First-principles data

NaCuLu2O4 (I-4m2) was studied in DFT-PBEsol, where its lowest Γ-point phonon frequency excluding acoustic modes (imaginary reported as negative) equals 74.92 cm⁻¹. Within DFT-PBE, Sr2PbTiO6 (Amm2) (remark: doubtful) is found to have a harmonic mean of the directional hole effective masses of 1.552 mₑ. Hf3Al3C5 (P63/mmc) was studied in DFT-PBE, where its lattice constant a equals 3.328 Å, its lattice parameter c equals 27.49 Å, its mass density equals 8.521 g/cm3, its avg. NN distance r_NN equals 2.134 Å, its shortest Hf–X distance (X in the first shell) equals 2.281 Å and its longest Hf–neighbour distance in the first coordination sphere equals 2.466 Å. MgSc6HfO12 (C2) was studied in DFT-r2SCAN, where its harmonic mean of the directional hole effective masses equals 3.008 mₑ. Within PET-OMat-S (machine-learned potential), BeFeNi2 (P4/mmm) (under biaxial strain of +1.5% in the (001) plane) is found to have a volume of 10.2 A^3/atom. wurtzite MgTe (P63mc) (under biaxial strain of +0.8% in the (11-20) plane) was studied in HSE06@PBE, where its calculated E_g (direct) equals 3.053 eV. Experimentally, unstrained MgTe (β, wurtzite, P63mc) has a band gap of 3.49 eV (direct). Within DFT-PBEsol, Pb3C2Ge (P3m1) (at p = 1 GPa) is found to have a lattice constant a of 3.673 Å, a lattice parameter c of 22.11 Å, a mass density of 9.233 g/cm3, an avg. NN distance r_NN of 2.417 Å, a shortest Pb–X distance (X in the first shell) of 2.260 Å and a longest Pb–neighbour distance in the first coordination sphere of 3.064 Å. CsCrP2Se7 (C2) (at p = 0.5 GPa) was studied in DFT-PBE, where its calculated bandgap energy equals 0.71 eV.